S at the Σ3 (112)[1-10] symmetric tilt grain boundary (coherent twin) in bcc W, sitting substitutionally on W positions, solute excess counted as 8.13 solute atoms per nm² | PBEsol + Landauer transport (remark: the same calculation in r2SCAN missed its lab check on pure metals' clean boundaries; the solute changed the boundary's structure; may not be converged) | added area-specific resistance vs. the undoped boundary 1.14 fΩ m² | specific resistance (resistance × area) 2.11 fΩ m² | average electron reflection coefficient 66.0 % | G/A (Landauer) 0.3131 ×10¹⁵ S/m²
Mg-doped (11-24)[1-100] symmetric tilt grain boundary in hcp Ru, sitting substitutionally on Ru positions, solute excess counted as 1.55 solute atoms per nm² | PBEsol + Landauer transport (remark: the same calculation in r2SCAN missed its lab check on pure metals' clean boundaries; may not be converged) | added area-specific resistance vs. the undoped boundary -0.058 fΩ m² | specific resistance (resistance × area) 0.683 fΩ m² | average electron reflection coefficient 54.5 % | G/A (Landauer) 0.7977 ×10¹⁵ S/m²
ruthenium at a coherent Σ3 (111)[1-10] twin boundary in face-centered cubic iridium, sitting substitutionally on Ir positions, solute excess counted as 3.12 solute atoms per nm² | LAK + Landauer transport (remark: the same calculation in r2SCAN missed its lab check on pure metals' clean boundaries; the solute hardly binds there; the solute's site lies off the boundary plane; may not be converged) | added area-specific resistance vs. the undoped boundary 0.0203 fΩ m² | specific resistance (resistance × area) 0.120 fΩ m² | average electron reflection coefficient 18.2 % | G/A (Landauer) 1.521 ×10¹⁵ S/m²
symmetric Σ5 [001] tilt grain boundary on the (210) plane of CsCl-type RuAl containing Ti in place of Al, 2.51 solute atoms/nm² | PBEsol + Landauer transport (remark: the same calculation in r2SCAN missed its lab check on pure metals' clean boundaries; the solute hardly binds there; the solute's site lies off the boundary plane; may not be converged) | added area-specific resistance vs. the undoped boundary 0.080 fΩ m² | specific resistance (resistance × area) 1.78 fΩ m² | average electron reflection coefficient 70.5 % | G/A (Landauer) 0.3956 ×10¹⁵ S/m²
H impurity at the fcc Cu Σ9 (114)[1-10] symmetric tilt GB, interstitial solute, 0.92×10¹⁴ atoms/cm² | r2SCAN + Landauer transport (remark: this method missed its lab check on pure metals' clean boundaries; a lower structure may exist; may not be converged) | added area-specific resistance vs. the undoped boundary 0.017 fΩ m² | specific resistance (resistance × area) 0.135 fΩ m² | average electron reflection coefficient 13.3 % | G/A (Landauer) 0.9824 ×10¹⁵ S/m²
Ni at the Σ13 (510)[001] symmetric tilt grain boundary in bcc Mo, interstitial, 1.32 solute atoms per nm² | PBEsol + Landauer transport (remark: the same calculation in r2SCAN missed its lab check on pure metals' clean boundaries; may not be converged) | added area-specific resistance vs. the undoped boundary 0.029 fΩ m² | specific resistance (resistance × area) 0.590 fΩ m² | average electron reflection coefficient 42.8 % | G/A (Landauer) 0.7266 ×10¹⁵ S/m²
symmetric Σ5 [001] tilt grain boundary on the (210) plane of CsCl-type NiAl containing Ru in place of Al, 2.73 solute atoms/nm² | PBEsol + Landauer transport (remark: the same calculation in r2SCAN missed its lab check on pure metals' clean boundaries; may not be converged) | added area-specific resistance vs. the undoped boundary 0.162 fΩ m² | specific resistance (resistance × area) 0.945 fΩ m² | average electron reflection coefficient 49.2 % | G/A (Landauer) 0.5201 ×10¹⁵ S/m²
Cu substituting for Si at the (101) twin boundary in MnP-type NiSi, 0.99 solute atoms per nm² | r2SCAN + Landauer transport (remark: this method missed its lab check on pure metals' clean boundaries; a lower structure may exist; may not be converged) | added area-specific resistance vs. the undoped boundary 0.37 fΩ m² | specific resistance (resistance × area) 2.04 fΩ m² | average electron reflection coefficient 56.0 % | G/A (Landauer) 0.2742 ×10¹⁵ S/m²